{"formula": "S2 Se1 Zn3", "sg": "#8", "case": "Cl dopant on a Se site (site 2 of 2), 1 in 6", "xc": "PW91", "remark": "doubtful: it includes the strain energy of another functional's geometry", "energy of substitution [eV]": 1.19}